Computed values

C6H4Cl2N2O2 (P2_1/c, No. 14) by r²SCAN+rVV10 -> electrons per atom (filled shells, C 2p) 2.6, band centre from the valence band top (filled shells, C 2p) -5.48 eV, electrons per atom (filled shells, H 1s) 0.6, band centre from the valence band top (filled shells, H 1s) -7.03 eV, electrons per atom (filled shells, O 2p) 4.4, band centre from the valence band top (filled shells, O 2p) -3.95 eV
AgBi2IrO8 (Cmmm, No. 65) by DFT-r2SCAN -> electrons per atom (filled shells, Ir 5d) 6.2, band centre from the Fermi level (filled shells, Ir 5d) -4.69 eV, electrons per atom (filled shells, O 2p) 4.9, band centre from the Fermi level (filled shells, O 2p) -3.71 eV
Cs2BaPb2S4 (C2/m, No. 12) by r²SCAN+rVV10 -> electrons per atom (filled shells, Pb 6p) 1.9, electrons per atom (filled shells, S 3p) 5.0, band centre from the valence band top (filled shells, S 3p) -1.57 eV
BiMgF5 (P2_1/c, No. 14) by DFT-r2SCAN -> electrons per atom (filled shells, Bi 6s) 1.8, band centre from the valence band top (filled shells, Bi 6s) -6.65 eV, electrons per atom (filled shells, Bi 6p) 1.0, band centre from the valence band top (filled shells, Bi 6p) -3.31 eV, electrons per atom (filled shells, F 2p) 5.7, band centre from the valence band top (filled shells, F 2p) -2.13 eV
SrNi2Zn2 (I4/mmm, No. 139) by DFT-r2SCAN -> electrons per atom (filled shells, Ni 3d) 9.1, band centre from the Fermi level (filled shells, Ni 3d) -1.53 eV, electrons per atom (filled shells, Zn 3d) 10, band centre from the Fermi level (filled shells, Zn 3d) -7.27 eV
LaIn2Ge (P4/mmm, No. 123) by DFT-r2SCAN -> electrons per atom (filled shells, La 5d) 2.4, band centre from the Fermi level (filled shells, La 5d) -2.49 eV, electrons per atom (filled shells, La 4f) 0.2, band centre from the Fermi level (filled shells, La 4f) -1.26 eV, electrons per atom (filled shells, In 5s) 1.2, band centre from the Fermi level (filled shells, In 5s) -5.22 eV
TiNiAs (P-62m, No. 189) by DFT-r2SCAN -> electrons per atom (filled shells, As 4p) 3.9, band centre from the Fermi level (filled shells, As 4p) -5.14 eV
Rb5Au3O2 (Pbam, No. 55) by r²SCAN+rVV10 -> electrons per atom (filled shells, Rb 4p) 6.0, band centre from the valence band top (filled shells, Rb 4p) -11.31 eV, electrons per atom (filled shells, Au 5d) 9.8, band centre from the valence band top (filled shells, Au 5d) -3.19 eV, electrons per atom (filled shells, O 2p) 5.3, band centre from the valence band top (filled shells, O 2p) -1.69 eV
Tl2AgUSe4 (P2/m, No. 10) by r²SCAN+rVV10 -> electrons per atom (filled shells, Tl 6s) 1.8, band centre from the valence band top (filled shells, Tl 6s) -4.92 eV, electrons per atom (filled shells, Tl 6p) 1.0, electrons per atom (filled shells, Ag 4d) 9.8, band centre from the valence band top (filled shells, Ag 4d) -3.58 eV, electrons per atom (filled shells, U 6d) 2.6
TaCoAu (I4mm) by DFT-r2SCAN -> electrons per atom (filled shells, Ta 5d) 4.1, band centre from the Fermi level (filled shells, Ta 5d) -3.07 eV, electrons per atom (filled shells, Co 3d) 7.8, band centre from the Fermi level (filled shells, Co 3d) -2.15 eV, electrons per atom (filled shells, Au 5d) 9.5, band centre from the Fermi level (filled shells, Au 5d) -5.77 eV
CaCd2Sb2 (P-3m1) by r²SCAN+rVV10 -> electrons per atom (filled shells, Cd 4d) 10, band centre from the valence band top (filled shells, Cd 4d) -9.34 eV, electrons per atom (filled shells, Sb 5s) 1.8, band centre from the valence band top (filled shells, Sb 5s) -9.57 eV, electrons per atom (filled shells, Sb 5p) 4.7, band centre from the valence band top (filled shells, Sb 5p) -2.54 eV
Rb3BaBi(P2O7)2 (P2_1, No. 4) by DFT-r2SCAN -> electrons per atom (filled shells, Bi 6p) 1.2, band centre from the valence band top (filled shells, Bi 6p) -4.20 eV, electrons per atom (filled shells, P 3p) 1.1, band centre from the valence band top (filled shells, P 3p) -4.91 eV, electrons per atom (filled shells, O 2p) 5.1, band centre from the valence band top (filled shells, O 2p) -2.54 eV
Hf4FeP (P4/mcc) by DFT-r2SCAN -> electrons per atom (filled shells, Hf 5d) 3.1, band centre from the Fermi level (filled shells, Hf 5d) -1.92 eV, electrons per atom (filled shells, Fe 3d) 6.8, band centre from the Fermi level (filled shells, Fe 3d) -2.36 eV, electrons per atom (filled shells, P 3p) 3.6, band centre from the Fermi level (filled shells, P 3p) -4.63 eV
TiTa2Se2S4 (P3m1, No. 156) by r²SCAN+rVV10 -> electrons per atom (filled shells, Ti 3d) 2.8, band centre from the Fermi level (filled shells, Ti 3d) -2.31 eV, electrons per atom (filled shells, Ta 5d) 3.8, electrons per atom (filled shells, Se 4p) 4.4, band centre from the Fermi level (filled shells, Se 4p) -2.56 eV, electrons per atom (filled shells, S 3p) 4.4
LaRu2Sb2 (P4/nmm, No. 129) by DFT-r2SCAN -> electrons per atom (filled shells, Sb 5s) 1.4, band centre from the Fermi level (filled shells, Sb 5s) -10.12 eV, electrons per atom (filled shells, Sb 5p) 3.2, band centre from the Fermi level (filled shells, Sb 5p) -3.80 eV
YbRe2O8 (P-3m1, No. 164) by r²SCAN+rVV10 -> electrons per atom (filled shells, Yb 5d) 0.9, band centre from the valence band top (filled shells, Yb 5d) -6.79 eV, electrons per atom (filled shells, Yb 4f) 13.6, band centre from the valence band top (filled shells, Yb 4f) -0.09 eV, electrons per atom (filled shells, Re 5d) 3.9, band centre from the valence band top (filled shells, Re 5d) -7.95 eV